Simulation summary

- Mn2Ba2P2N (C2/m): r2SCAN meta-GGA C46 4.0 GPa